When Sr4Si3GeF4 (space group Pm) is calculated with AM05 (remark: doubtful: it includes the strain energy of another functional's geometry), the energy of mixing from SrGeF and SrSiF in the R-3m structure is 2.911 meV/atom.